Simulation summary

The (10-10) surface of Ba2MgF6 in P-3m1 (14.9 Å film) was studied in r2SCAN, where its surface energy equals 0.71 J/m².
Within r2SCAN, a (100)-oriented Zn2RuY surface in I4/mmm, No. 139 (6.0 Å slab) is found to have a surface energy of 1.60 J/m².
A (110)-oriented surface of niobium nitride (NbN) in I41md, No. 109 (6.1 Å slab) was studied in PBEsol, where its surface energy equals 3.10 J/m².
The (10-10) surface of ScRu3Sn2 in P-3m1 (3.9 Å film) was studied in HSE06 (remark: doubtful: it includes the strain energy of another functional's geometry), where its surface energy equals 2.21 J/m².
Within HSE06, the (100) surface of CaFeC in P4/nmm (12.0 Å film) (remark: doubtful: it includes the strain energy of another functional's geometry) is found to have a surface energy of 1.47 J/m².
Within PET-OMat-S (machine-learned potential), a (10-10)-oriented Co3RuNb2 surface in P63/mmc, No. 194 (4.1 Å slab) is found to have a surface energy of 2.51 J/m².
a (10-10)-oriented AlCo3Zr2 surface in P63/mmc, No. 194 (8.7 Å slab) was studied in LDA (remark: doubtful: it includes the strain energy of another functional's geometry), where its surface energy equals 2.68 J/m².
Within r2SCAN, a (11-20)-oriented PtBaTeO6 surface in P312, No. 149 (5.3 Å slab) (remark: doubtful: the cells may differ in a second way, such as a distortion that only some of them made, so their differences needn't come from the stated change) is found to have a surface energy of 1.24 J/m².
a (10-10)-oriented AgCo surface in P-3m1, No. 164 (4.7 Å slab) was studied in r2SCAN+rVV10 (remark: doubtful: it includes the strain energy of another functional's geometry), where its surface energy equals 1.44 J/m².
Within mBEEF, a (100)-oriented In6Pd4Sr surface in I-42m, No. 121 (10.5 Å slab) (remark: doubtful: it includes the strain energy of another functional's geometry) is found to have a surface energy of 1.09 J/m².
Within HSE06, a (10-10)-oriented RuCrMo2N4 surface in P-3m1, No. 164 (4.9 Å slab) (remark: doubtful: it includes the strain energy of another functional's geometry) is found to have a surface energy of 1.48 J/m².
The (010) surface of Mo3Ag in Cmmm (4.3 Å film) was studied in PET-OMat-S (machine-learned potential), where its surface energy equals 1.86 J/m².
The (110) surface of Zr5Rh4Cu in P4/mmm (4.6 Å film) was studied in HISS (remark: doubtful: it includes the strain energy of another functional's geometry), where its surface energy equals 1.53 J/m².
Within WC, the (100) surface of BaAu2GaAl in I-4m2 (6.7 Å film) (remark: doubtful: it includes the strain energy of another functional's geometry) is found to have a surface energy of 0.93 J/m².
a (100)-oriented Zr3Ca2O8 surface in C2/m, No. 12 (10.5 Å slab) was studied in SevenNet-l3i5 (machine-learned potential), where its surface energy equals 0.65 J/m².
a (001)-oriented pyrite-type GeN2 surface (11.7 Å slab) was studied in revTPSS (remark: doubtful: it includes the strain energy of another functional's geometry), where its surface energy equals 1.76 J/m².
a (11-20)-oriented NiZrSi surface in P63mc, No. 186 (6.0 Å slab) was studied in HSE12s (remark: doubtful: it includes the strain energy of another functional's geometry), where its surface energy equals 2.34 J/m².
Within optB86b-vdW, a (11-20)-oriented SrSiV2O8 surface in P-3, No. 147 (7.9 Å slab) (remark: doubtful: it includes the strain energy of another functional's geometry) is found to have a surface energy of 2.48 J/m².
Within r2SCAN, a (010)-oriented Zn3MgSeTe3 surface in Cm, No. 8 (6.4 Å slab) is found to have a surface energy of 0.30 J/m².
Within BEEF-vdW, a (100)-oriented BiScS3 surface in P21/m, No. 11 (12.2 Å slab) (remark: doubtful: it includes the strain energy of another functional's geometry) is found to have a surface energy of 0.56 J/m².
a (10-10)-oriented PtSc6Se2 surface in P-62m, No. 189 (12.9 Å slab) was studied in HSE12s (remark: doubtful: it includes the strain energy of another functional's geometry), where its surface energy equals 0.66 J/m².
Within HSE06, the (100) surface of Mg5S4Se in I4/mmm (3.7 Å film) is found to have a surface energy of 0.64 J/m².
Within SevenNet-0 (machine-learned potential), a (010)-oriented GaCd2CuS4 surface in Cm, No. 8 (9.7 Å slab) is found to have a surface energy of 0.25 J/m².
a (001)-oriented alpha-HgNa surface (7.7 Å slab) was studied in PET-OMat-S (machine-learned potential), where its surface energy equals 0.25 J/m².